Computed values

crystal & symmetry & system & method & remark & result \\
\hline
cubic BN & - & Si_B-Mg_B, charge +1, spin 1/2, about Cs symmetry, nucleus: Si with 4 N at 1.65 to 1.69 Å, part of the defect, 4.29 Å from the atom with the most spin & r²SCAN on HSE06 geometries & - & net spin on the atom (in its Voronoi cell) 0.001 electrons \\
α-Al₂O₃ & - & V_O-Hf_Al, charge -2, spin 1/2, about C1 symmetry, nucleus: O with 4 Al at 1.88 to 1.93 Å, 3.38 Å from the atom with the most spin & r²SCAN on HSE06 geometries & - & net spin on the atom (in its Voronoi cell) 0.029 electrons \\
HfZrO4 & Pc & W on Hf's site, polar orthorhombic phase, Hf and Zr in alternate (001) planes, charge -2, spin 1, about C1 symmetry, nucleus: W with 6 O at 2.07 to 2.28 Å and 1 Zr at 2.87 Å, part of the defect and with the most spin & HSE & this charge is never the stable one & net spin on the atom (in its Voronoi cell) 1.616 electrons; net s spin on the atom (in its PAW sphere) 0.090 electrons; net p spin on the atom (in its PAW sphere) 0.003 electrons; net d spin on the atom (in its PAW sphere) 1.485 electrons \\
GaP & - & Hᵢ-Mg_Ga, charge -1, spin 1/2, about Cs symmetry, nucleus: P with 4 Ga at 2.35 to 2.37 Å, 2.37 Å from the atom with the most spin & DD-PBE0 on HSE06 geometries & this charge is never the stable one & net spin on the atom (in its Voronoi cell) 0.065 electrons \\
GaAs & - & Ga_As-Ga_As, charge 0, spin 1, about Cs symmetry, nucleus: Ga with 4 As at 2.45 to 2.47 Å, 6.13 Å from the atom with the most spin & r²SCAN on HSE06 geometries & the ground state is unsure & net spin on the atom (in its Voronoi cell) 0.038 electrons \\
m-HfO₂ & - & La_Hf center, charge +2, spin 3/2, about C1 symmetry, nucleus: Hf with 7 O at 2.00 to 2.31 Å, 7.45 Å from the atom with the most spin & PBEsol on HSE06 geometries & a lower, rearranged state exists & net spin on the atom (in its Voronoi cell) -0.009 electrons \\
Si & - & Siᵢ-Bi_Si, charge 0, spin 1/2, about Cs symmetry, nucleus: Bi with 5 Si at 2.53 to 3.06 Å, part of the defect and with the most spin & r²SCAN on HSE06 geometries & - & net spin on the atom (in its Voronoi cell) 0.381 electrons \\
cubic Y2O3 & Ia-3 & Hf on Y's site next to a vacancy of Y, charge -1, spin 1/2, on the Y site with 6 O at a mean 2.28 Å and the Y site with 6 O at a mean 2.28 Å, about C1 symmetry, nucleus: Y with 6 O at 2.23 to 2.32 Å, 2.3 Å from the atom with the most spin & r²SCAN on HSE06 geometries & this charge is never the stable one & net spin on the atom (in its Voronoi cell) -0.008 electrons \\
4H-SiC & P6₃mc, hexagonal & Cd_Si center, 4H polytype, charge +1, spin 3/2, on the hexagonal site of Si, about C3v symmetry, nucleus: Cd with 4 C at 2.17 to 2.18 Å, part of the defect, 2.17 Å from the atom with the most spin & HSE & - & net spin on the atom (in its Voronoi cell) 0.227 electrons; net s spin on the atom (in its PAW sphere) -0.035 electrons; net p spin on the atom (in its PAW sphere) 0.220 electrons; net d spin on the atom (in its PAW sphere) 0.087 electrons; net f spin on the atom (in its PAW sphere) 0.009 electrons \\
rutile TiO₂ & P4₂/mnm, tetragonal & Fe_Ti center, charge -1, spin 5/2, about D2h symmetry, nucleus: Fe with 6 O at 2.00 to 2.02 Å, part of the defect and with the most spin & DD-PBE0 on HSE06 geometries & - & net spin on the atom (in its Voronoi cell) 4.179 electrons \\
tetragonal rutile SnO₂ & - & Pt_Sn center, charge +1, spin 1/2, about D2h symmetry, nucleus: Sn with 6 O at 2.06 to 2.08 Å, 3.2 Å from the atom with the most spin, mean of 2 alike & HSE & - & net spin on the atom (in its Voronoi cell) -0.001 electrons; net s spin on the atom (in its PAW sphere) -0.001 electrons; net p spin on the atom (in its PAW sphere) -0.001 electrons \\
zinc-blende SiGe & - & V_Si-Sn_Ge, an ordered alloy, charge +1, spin 1/2, about Cs symmetry, nucleus: Ge with 3 Si at 2.40 to 2.43 Å, with the most spin & PBEsol on HSE06 geometries & sensitive to the k-mesh & net spin on the atom (in its Voronoi cell) 0.191 electrons \\
Si₂N₂O & Cmc2₁, orthorhombic & P_Si-F_O, charge -1, spin 1/2, about C1 symmetry, nucleus: Si with 1 O at 1.64 Å and 3 N at 1.66 to 1.76 Å, 3.42 Å from the atom with the most spin, mean of 2 alike & PBEsol on HSE06 geometries & this charge is never the stable one & net spin on the atom (in its Voronoi cell) 0.020 electrons \\
HfSiO4 & I41/amd & P on Si's site next to Ti on Hf's site, charge -1, spin 1, about Cs symmetry, nucleus: P with 4 O at 1.51 to 1.56 Å, part of the defect, 3.17 Å from the atom with the most spin & PBEsol on HSE06 geometries & - & net spin on the atom (in its Voronoi cell) 0.007 electrons \\
alpha-quartz SiO₂ & P3₂21, trigonal & Naᵢ-B_Si, charge +1, spin 1/2, about C1 symmetry, nucleus: Si with 4 O at 1.61 to 1.62 Å, 3.82 Å from the atom with the most spin & DD-PBE0 on HSE06 geometries & not fully relaxed & net spin on the atom (in its Voronoi cell) 0.001 electrons \\
zinc-blende InP & F-43m & C on P's site next to a vacancy of P, charge +1, spin 1/2, about Cs symmetry, nucleus: In with 3 P at 2.53 to 2.54 Å, with the most spin & DD-PBE0 on HSE06 geometries & this charge is never the stable one & net spin on the atom (in its Voronoi cell) 0.267 electrons \\
hexagonal La₂O₃ & - & V_O-Y_La, charge +1, spin 1/2, on the O site with 6 La at a mean 2.73 Å, about Cs symmetry, nucleus: La with 7 O at 2.35 to 2.78 Å, 6.14 Å from the atom with the most spin, mean of 2 alike & HSE & - & net spin on the atom (in its Voronoi cell) 0.001 electrons \\
GaN & - & Sn_Ga-Cd_Ga, charge +1, spin 1/2, about Cs symmetry, nucleus: Sn with 4 N at 2.02 to 2.05 Å, part of the defect, 5.2 Å from the atom with the most spin & DD-PBE0 on HSE06 geometries & - & net spin on the atom (in its Voronoi cell) 0.001 electrons \\
Ge & - & Cd_Ge center, at the measured lattice, charge -1, spin 1/2, about Cs symmetry, nucleus: Ge with 4 Ge at 2.45 Å, 3.93 Å from the atom with the most spin, mean of 2 alike & HSE & probably depends on the cell's size; sensitive to the k-mesh & net spin on the atom (in its Voronoi cell) 0.033 electrons; net s spin on the atom (in its PAW sphere) 0.002 electrons; net p spin on the atom (in its PAW sphere) 0.020 electrons; net d spin on the atom (in its PAW sphere) 0.001 electrons \\
diamond (C) & - & S_C-S_C, charge -1, spin 1/2, about Cs symmetry, nucleus: C with 4 C at 1.43 to 1.60 Å and 1 S at 2.08 Å, 2.08 Å from the atom with the most spin & r²SCAN on HSE06 geometries & - & net spin on the atom (in its Voronoi cell) 0.015 electrons \\
monoclinic ZrO2 & P21/c & Sn on Zr's site, charge -1, spin 1/2, about C1 symmetry, nucleus: Sn with 6 O at 2.07 to 2.37 Å, part of the defect and with the most spin & HSE & this charge is never the stable one & net spin on the atom (in its Voronoi cell) 0.399 electrons; net s spin on the atom (in its PAW sphere) 0.515 electrons; net p spin on the atom (in its PAW sphere) 0.040 electrons; net d spin on the atom (in its PAW sphere) -0.003 electrons; net f spin on the atom (in its PAW sphere) 0.002 electrons \\
bixbyite In₂O₃ & - & Os_In center, charge +3, spin 1, on the In site with 6 O at a mean 2.19 Å, about C2 symmetry, nucleus: In with 6 O at 2.08 to 2.43 Å, 3.43 Å from the atom with the most spin, mean of 2 alike & PBEsol on HSE06 geometries & - & net spin on the atom (in its Voronoi cell) 0.006 electrons \\
MgO & - & Ti_Mg-N_O, charge 0, spin 1/2, about C4v symmetry, nucleus: Ti with 1 N at 1.89 Å and 5 O at 2.13 to 2.20 Å, part of the defect and with the most spin & PBEsol on HSE06 geometries & - & net spin on the atom (in its Voronoi cell) 0.860 electrons \\
beta-Ga2O3 & C2/m & Mg on Ga's site next to Si on Ga's site, charge +1, spin 1/2, on the Ga site with 4 O at a mean 1.84 Å and the Ga site with 6 O at a mean 2.00 Å, about C1 symmetry, nucleus: Si with 4 O at 1.64 to 1.66 Å, part of the defect, 4.48 Å from the atom with the most spin & r²SCAN on HSE06 geometries & - & net spin on the atom (in its Voronoi cell) 0.000 electrons \\